Calculated properties

- Mg₂Nb₁₆C₉ (C2/m), pair in the close arrangement: r²SCAN+rVV10 (remark: doubtful) pair interaction energy (negative = attractive) -0.460 eV
- ZnC (P3̄m1), Si-on-C substitution (SiC), substitution level 1/18: HSE06+D3(BJ) substitutional energy 2.98 eV
- Rh3Sn (Pm-3m), In substituting for Sn, 1 in 8: PET-OMat-S (machine-learned potential) substitutional energy 0.55 eV
- InMnF₃(100) surface (C2/m), 21.6 Å thin film: LDA+U (remark: not the ground state) maximum site-projected spin moment 4.689 Bohr magnetons
- CaZnAl(100) surface (Imm2), 6.8 Å thin film: HSE06 density of states within about 0.2 eV of the Fermi energy 0.529 states/eV per atom
- MoNi₃(101̄0) surface (P6₃/mmc), 13.0 Å thin film: r2SCAN surface formation energy 2.52 J m-2
- MgZr₃Ir₂NiGa₂ (Amm2): LDA (remark: doubtful: it includes the strain energy of another functional's geometry) formation energy from the elements -0.71 eV/atom
- BaPt2Al2 (I4/mmm): SevenNet-l3i5 (machine-learned potential) incompressibility 57 GPa